trigonal YCu<sub>3</sub>S<sub>3</sub> (P-31m, no. 162) by r2SCAN => rate of change of the band gap with pressure -11.8 meV/GPa, theoretical band gap volume deformation potential 1.02 eV, theoretical dE_g^dir/d ln V -2.52 eV, bulk modulus −V(∂P/∂V) 86.8 GPa
Ca2Pt2In (C2/c) by r2SCAN => D(E<sub>F</sub>) with spin-orbit interaction 0.34 per eV per atom
Ca2PdIn3 (P63/mmc) by r2SCAN => resistivity × MFP, worst axis 20.9 ×10⁻¹⁶ Ω m²
orthorhombic Pt<sub>14</sub>AgSb (Cmmm, no. 65) by r2SCAN => ε<sub>1</sub> at 633 nm -19, ε<sub>2</sub> at 633 nm 19
orthorhombic WMoRhIr (Pmmm, no. 47) by r2SCAN => rigidity modulus 181 GPa, E 458 GPa, Poisson's ratio ν 0.27, mass density 16.3 g/cm3, bulk modulus −V(∂P/∂V) 325 GPa, universal anisotropy 0.80
Ni6GaAs (P4/mmm) by r2SCAN => absorption cross section per unit volume of a small sphere in water from 400 to 700 nm 17 μm²/μm³, absorption cross section per unit volume of a small sphere in water from 700 to 1350 nm 2.3 μm²/μm³
tetragonal Y<sub>2</sub>ScTe<sub>2</sub> (P4/mbm, no. 127) by r2SCAN+rVV10 => shortest Y–Te bond length 3.02 Å, shortest Sc–Te bond length 3.07 Å
MgCN2 (Pnma) by r2SCAN => energy above the ground-state hull 30 meV per atom, E<sub>coh</sub> per atom 5.45 eV atom⁻¹, mass density 2.53 g/cm3
orthorhombic CaMg<sub>6</sub>Ag<sub>6</sub> (Immm, no. 71) by r2SCAN => density of states at the Fermi level 0.40 per eV per atom
rhombohedral Tm<sub>6</sub>ReO<sub>12</sub> (R-3, no. 148) by HSE06 (remark: 4f moments left out) => largest absolute integrated magnetization in any Re atomic sphere 0.47 Bohr magnetons
monoclinic LiGaVO<sub>4</sub> (C2/m, no. 12) by r2SCAN+U => electron effective mass m* along a direction tilted 5° from the reciprocal axis a* 1.9 m0, electron mass parallel to the b-axis 3.5 m0, effective electron mass at 5° to the c direction 8.3 m0
monoclinic Sr<sub>10</sub>Cu<sub>5</sub>WMo<sub>4</sub>O<sub>30</sub> (C2/m, no. 12) by r2SCAN => magnitude of the Cu spin magnetic moment with spin-orbit coupling 0.66 Bohr magnetons
triclinic Na<sub>2</sub>CuHgF<sub>8</sub> (P-1, no. 2) by HSE06 => largest absolute integrated magnetization in any Hg atomic sphere 0.35 Bohr magnetons, largest absolute integrated magnetization in any F atomic sphere 0.17 Bohr magnetons
orthorhombic CCl<sub>3</sub>F (Pbca, no. 61) by r2SCAN+rVV10 => C 2p electron count per atom (filled states) 1.6, DOS-weighted average of E − E<sub>VBM</sub> over occupied C 2p states -6.18 eV, Cl 3p electron count per atom (filled states) 5.0, DOS-weighted average of E − E<sub>VBM</sub> over occupied Cl 3p states -1.72 eV, F 2p electron count per atom (filled states) 5.3, DOS-weighted average of E − E<sub>VBM</sub> over occupied F 2p states -5.09 eV
orthorhombic Ca<sub>2</sub>CoRh<sub>4</sub>B<sub>4</sub> (Fmmm, no. 69) by r2SCAN => Co 3d electron count per atom (filled states) 7.9, normalized first moment of the occupied Co 3d projected density of states about E<sub>F</sub> -1.61 eV, Rh 4d electron count per atom (filled states) 8.3, normalized first moment of the occupied Rh 4d projected density of states about E<sub>F</sub> -3.06 eV, B 2p electron count per atom (filled states) 2.5, normalized first moment of the occupied B 2p projected density of states about E<sub>F</sub> -3.61 eV
hexagonal AgS (P6<sub>3</sub>/mmc, no. 194) by r2SCAN => wavelength at the reflectance minimum 530 nm, reflectance R(λ<sub>dip</sub>) 9 %
monoclinic Y<sub>4</sub>PtAsSe<sub>2</sub> (P2/m, no. 10) by r2SCAN => imaginary part of the interband dielectric function at 3 eV 8.2, imaginary part of the interband dielectric function at 5 eV 8.7
tetragonal Gd<sub>2</sub>P<sub>3</sub>N<sub>7</sub> (P-42<sub>1</sub>m, no. 113) by r2SCAN => shortest P–N bond length 1.57 Å, shortest Gd–N bond length 2.37 Å
orthorhombic LaRhGe<sub>2</sub> (Immm, no. 71) by r2SCAN => cell volume per atom 20 Å^3/atom
rhombohedral Ta<sub>7</sub>W (R-3m, no. 166) by r2SCAN => imaginary part of the interband dielectric function at 3 eV 16, imaginary part of the interband dielectric function at 5 eV 15
hexagonal GdErH<sub>2</sub>Br<sub>4</sub> (P-6m2, no. 187) by r2SCAN+rVV10 => V<sub>zz</sub>(Gd) 9.34 ×10²¹ V/m², Gd-site field-gradient asymmetry parameter 0.00, magnitude of C<sub>Q</sub>(Gd) 287 MHz, highest zero-field quadrupole resonance frequency of the Gd nuclei 143 MHz
SrZn2GaSn (I4mm) by r2SCAN => theoretical SOC-corrected band gap 0.00 eV
(NH4)2CuBr4·2H2O (P42/mnm) by r2SCAN+rVV10 => formation energy -0.7 eV atom⁻¹
tetragonal Ba<sub>2</sub>Zr<sub>6</sub>BCl<sub>17</sub> (I4/m, no. 87) by r2SCAN+rVV10 shifted to the HSE06 gap => theoretical onset energy in excess of the band gap E<sub>g</sub> 0.04 eV, photon energy hν at the 10 per micron onset of direct absorption 1.94 eV, direct-transition absorption coefficient α(589 nm) 1.5 per μm, photovoltaic efficiency limit of a 0.5 μm film from direct optical transitions 16.2 %
cubic LaCu<sub>3</sub>O<sub>4</sub> (Pm-3n, no. 223) by r2SCAN => magnetic moment per atom 0.0 Bohr magnetons per atom
hexagonal BaPt<sub>2</sub>Zn<sub>3</sub> (P6/mmm, no. 191) by r2SCAN => imaginary part of the interband dielectric function at 3 eV 6.6, imaginary part of the interband dielectric function at 5 eV 5.5
triclinic C<sub>4</sub>H<sub>14</sub>N<sub>16</sub>O<sub>2</sub> (P-1, no. 2) by r2SCAN+rVV10 shifted to the HSE06 gap => static refractive index n(0) 1.74, electronic contribution to the dielectric constant 3.03, refractive index n (λ = 589 nm) 1.78, static electronic birefringence 0.451, 589 nm birefringence 0.502, Abbe number (ν<sub>d</sub>) 26
monoclinic Y<sub>3</sub>ONS<sub>2</sub> (C2/m, no. 12) by r2SCAN => rate of change of the band gap with pressure -29.4 meV/GPa, theoretical band gap volume deformation potential 2.59 eV, theoretical dE_g^dir/d ln V 2.98 eV, bulk modulus −V(∂P/∂V) 87.9 GPa
cubic Cu<sub>4</sub>Al (P2<sub>1</sub>3, no. 198) by r2SCAN => bulk modulus K 145 GPa
Rb2NaMgBr5 (Cmc21) by r2SCAN+rVV10 => Rb 4p electron count per atom (filled states) 6.0, DOS-weighted average of E − E<sub>VBM</sub> over occupied Rb 4p states -9.06 eV, Br 4p electron count per atom (filled states) 5.7, DOS-weighted average of E − E<sub>VBM</sub> over occupied Br 4p states -1.11 eV
NbMoSi (P-62m) by r2SCAN => intraband plasma frequency 2.29 eV, √⟨v_F²⟩ 2.97 ×10⁵ m/s, product of resistivity and mean free path 29.7 ×10⁻¹⁶ Ω m², ω<sub>p</sub>,min 1.84 eV, maximum plasma frequency 3.01 eV, resistivity × MFP along the best axis 18.3 ×10⁻¹⁶ Ω m²
trigonal TlSrMoF<sub>6</sub> (P-31c, no. 163) by r2SCAN+U => cell volume per atom 19 Å^3/atom